r²SCAN run on InNi₅P (P4/mmm), (100) facet, top layer Ni₂In, then Ni₃P finished: work function Φ = 4.35 eV